Calculated properties

Compound; System; Theory; Remark; Bader charge on Kr [e]; Maximum displacement d_max of any glass atom [Å]; Glass strain energy [eV]
amorphous LaAlO3; one Kr atom, at one cell's bottleneck, in a ring of 1 Al, 4 La and 5 O atoms, centred 1.32 Å from the nearest atom of the undisturbed glass, closest contact Kr to O 2.73 Å, at the transition state; r²SCAN+rVV10; "a learned potential made the glass; bonds of the glass change; a lower path may be missing"; 0.00; 1.72; 3.90
a-TiSi2O6; one Kr atom, at one cell's bottleneck, in a ring of 2 Ti, 4 Si and 6 O atoms, centred 1.86 Å from the nearest atom of the undisturbed glass, closest contact Kr to O 2.73 Å, at the transition state; r²SCAN+rVV10; a learned potential made the glass; 0.01; 0.92; 0.73